Calculated properties

NaInSeTe (Cc) by DFT (PBEsol) → calculated widest gap in the density of states around EF 1.306 eV, calculated HOMO-LUMO gap 1.306 eV